## substitutional Al on the Ru site in amorphous Ru$_{50}$Ta$_{50}$, mean over sites
RPBE on r²SCAN geometries results
remark: not checked against measurements; a learned potential made the glass; only 2 sites gave a value
substitution energy (against bulk Al and bulk Ru): -0.58 eV

## AlMe2(OiPr) adsorbed on bare Cu(111), coverage 0.67 per nm², intact
rev-vdW-DF2 results
shortest bond from adsorbate O to surface Cu: 2.04 Å

## polar orthorhombic (Pca21) HfO2 with N on 3.12% of the anion sites and F on 3.12% of the anion sites, stress-free, Hf32O60N2F2 cell, single domain, axis 1 the long one and 3 along the polarization as counted from fluorite
HSE06 results
remark: not checked against measurements
elastic constant C44: 96 GPa
elastic constant C55: 90 GPa
elastic constant C66: 131 GPa

## surface reaction Zn(C$_{2}$H$_{5}$)(ads) + H(ads) → Zn(ads) + C$_{2}$H$_{6}$(ads) on Ni(111)
RPBE//rev-vdW-DF2 results
activation barrier from the separately adsorbed reactants: 1.62 eV

## a-InGaZnO$_{4}$ at a low density of 4.75 g/cm³, O atom (bonded to 1 In, 1 Ga and 1 Zn; 3.13 Å from the defect) at an O vacancy (charge 0; the missing O was bonded to 1 In and 1 Ga; nearest metals In at 1.6 Å, Ga at 1.6 Å, In at 3.2 Å, Zn at 3.6 Å and Ga at 3.8 Å)
LAK on r²SCAN geometries results
remark: such values missed their lab check; a learned potential made the glass
quadrupole coupling C_Q of ¹⁷O: 3.54 MHz

## free-standing (011) slab of polar orthorhombic (Pca21) Hf$_{0.5}$Zr$_{0.5}$O$_{2}$ with 8 cation layers, polar axis c, Hf and Zr in alternate planes, at -1.5% biaxial strain, with 1 × (OH⁻ added on the positive face and H⁺ added on the negative face) per 36 Å² cell
HSE06 on r²SCAN+rVV10 geometries results
remark: not checked against measurements; rough, as the bare film leaves this phase
energy change from the bare film (per pair of charges put on the faces, taking up H2O, negative if favorable): -0.632 eV

## polar orthorhombic (Pca21) HfO2 with Pb on 6.25% of the cation sites and compensating vacancies on 3.12% of the O sites, stress-free, one quasi-random Hf30Pb2O62 cell, uniform polarization reversal with oxygen crossing the cation planes, through Pbcm
r²SCAN+rVV10 results
mean travel of the anions relative to the cations: 0.662 Å
effective charge of an anion over its travel: -2.10 e

## one additional C atom incorporated in an amorphous Ta$_{4}$N$_{5}$ matrix, in one cell, at the most stable site, with nearby atoms Ta 2.08, Ta 2.13, Ta 2.13, Ta 2.19, Ta 2.32 Å away
r2SCAN results
remark: a learned potential made the glass
vibrational frequency of C in the fixed host (lowest of three modes): 413 cm⁻¹
vibrational frequency of C in the fixed host (middle of three modes): 683 cm⁻¹
vibrational frequency of C in the fixed host (highest of three modes): 782 cm⁻¹